Simulation summary

[r2SCAN+rVV10] ordered PbSn2Te1.5Se1.5 in No. 12 (remark: doubtful: it includes the strain energy of another functional's geometry): formation energy per atom = -0.4 eV per atom